According to G0W0 with spin-orbit coupling, KTl(SeH)2 (I4/m, No. 87) has a computed energy band gap of 3.01 eV.

According to DFT (r2SCAN), Rb2W4O13 (P-3, No. 147) (non-spin-polarized) has a volume per atom of 14.8 Å³/atom.

According to r²SCAN+rVV10, SnPBr (P3m1, No. 156) has a volume per atom of 29.8 Å³/atom.

At the r²SCAN+rVV10 level, LiSn (Pm-3m, No. 221) shows a formation energy ΔEcp relative to the most competing phases of 24 meV/atom and a DOS at the Fermi level of 0.30 per eV per atom.

According to at 0 K, r²SCAN, LaBiO2S (P3m1, No. 156) has a largest component of the clamped Pockels tensor of 10.07 pm/V, a maximum clamped electro-optic figure of merit n³r of 170.5 pm/V and a maximum clamped n³r/ε (ε along the applied field) of 4.81 pm/V.

According to r²SCAN+rVV10, K4GeSe4 (Pnma) has a ρ of 3.11 g/cm³, a formation energy ΔEcp relative to the most competing phases of 31 meV/atom and an atomisation energy per atom of 3.22 eV atom⁻¹. Experimentally, K4GeSe4 (cubic) has a density of 3.155 g/cm³ (203 K, calculated from X-ray cell).

According to a fit to the RPA's screening (on r²SCAN's bands), GeBrF (P21/c, No. 14) has an inverse range of the dielectric screening of 1.20 Å⁻¹.

At the DFT (r2SCAN) level, PaRuB2 (Pnma) shows a formation energy per atom of -0.60 eV atom⁻¹.

At the DFT-PBEsol level, Ca4PdCd3 (Im-3m) shows a volume per atom of 25.2 Å³/atom.

According to DFT (r2SCAN), NaTaWB6 (P-6m2, No. 187) has a ρ of 9.27 g/cm³, an atomisation energy per atom of 6.31 eV atom⁻¹ and a DOS at the Fermi level of 0.162 per eV per atom.

According to r²SCAN+rVV10, cubic CsPbCl3 (Pm-3m) has a formation energy per atom of -1.81 eV atom⁻¹.

According to DFT (r2SCAN), AgThTeF3 (R3m) has a ρ of 6.22 g/cm³ and an atomisation energy per atom of 5.02 eV atom⁻¹.